Simulation summary

Task: estimate the r²SCAN result for Ba2H3I [P-3m1, No. 164] (temperature: 300 K).
Answer: 50% thermal conductivity accumulation frequency at 100 nm grain size 53 cm^-1 and 90% thermal conductivity accumulation frequency at 100 nm grain size 88 cm^-1

Task: estimate the r²SCAN result for Er3Cu3Sb4 [I-43d, No. 220] (temperature: 300 K).
Answer: 50% thermal conductivity accumulation frequency at 100 nm grain size 45 cm^-1 and 90% thermal conductivity accumulation frequency at 100 nm grain size 124 cm^-1

Task: estimate the r²SCAN result for WGe2 [Pnma, No. 62] (temperature: 300 K).
Answer: 50% thermal conductivity accumulation frequency at 100 nm grain size 109 cm^-1 and 90% thermal conductivity accumulation frequency at 100 nm grain size 183 cm^-1

Q: What does r²SCAN give for post-perovskite MgSiO3 (temperature: 600 K)?
A: The 50% thermal conductivity accumulation frequency at 100 nm grain size is 280 cm^-1 and the 90% thermal conductivity accumulation frequency at 100 nm grain size is 594 cm^-1.

Task: estimate the r2SCAN+rVV10 result for BaAs2P [C2/m, No. 12] (temperature: 600 K).
Answer: 50% thermal conductivity accumulation frequency at 100 nm grain size 45 cm^-1 and 90% thermal conductivity accumulation frequency at 100 nm grain size 97 cm^-1

Task: estimate the r²SCAN result for Ca6Sn2Ge [P-62m] (at 300 K).
Answer: 50% thermal conductivity accumulation frequency at 100 nm grain size 53 cm^-1 and 90% thermal conductivity accumulation frequency at 100 nm grain size 134 cm^-1

Task: estimate the r²SCAN result for CaZn2P2 [P-3m1, No. 164] (temperature: 300 K).
Answer: 50% thermal conductivity accumulation frequency at 100 nm grain size 78 cm^-1 and 90% thermal conductivity accumulation frequency at 100 nm grain size 174 cm^-1

Q: What does r2SCAN+U give for CuZnCoF6 [C2/c] (at 300 K)?
A: The 50% thermal conductivity accumulation frequency at 100 nm grain size is 71 cm^-1 and the 90% thermal conductivity accumulation frequency at 100 nm grain size is 204 cm^-1.